Computed values

La2H4BrCl [P2/m] by r2SCAN+D3(BJ) => ΔHf -1.42 eV/atom
KGaPo2(101) surface [I4/mcm], 8.2 Å film by DFT (PBEsol) => computed lowest direct bandgap 1.131 eV
Cr3Co(001) surface [Cmcm], 6.0 Å film by MEAM (force field) => surface formation energy 1.92 J m-2
Nb11Mo [C2/m] by DFT (r2SCAN) => D(E) averaged from about 0.4 eV below to about 0.4 eV above EF 1.295 states/eV per atom